Computed values

transition-state theory on rev-vdW-DF2//r2SCAN+rVV10 predicts that the reaction [C2H3O2]* + Mo(NtBu)2(NMe2)2 → NMe2* + [C2H3O2]Mo(NtBu)2(NMe2) (Mo(NtBu)2(NMe2)2 = bis(tert-butylimido)bis(dimethylamido)molybdenum) at a full inhibitor layer of acetic acid (bound by AcOH + OH* → C2H3O2* + H2O; 3.4 per nm²), less one molecule per cell, on a-SiO2 (4.1 OH/nm²) (A = 1.45 nm², P = 10 Pa) (remark: not checked against measurements; an unconfirmed saddle; one patch of a glass that a learned potential made; the slab has a lower form; with estimated vibrations) has a log10 of the first-order rate constant for reaction of the adsorbed species, in s⁻¹, at 250 °C of 3.4. DFT-r2SCAN gives an O atom (bonded to 1 In, 1 Ga and 1 Zn; 3.01 Å from the defect) at interstitial H (charge -1; as H on metal; nearest metals Zn at 1.7 Å, Zn at 1.8 Å, Zn at 3.5 Å, Ga at 3.6 Å and In at 3.7 Å) in low-density amorphous InGaZnO4 (5.24 g/cm³) (remark: such values missed their lab check; a learned potential made the glass; usually not the lowest form at this charge; includes a lasting rearrangement of the glass) an oxygen-17 quadrupolar coupling C_Q of 5.36 MHz and an asymmetry parameter η of the electric field gradient tensor of 0.24.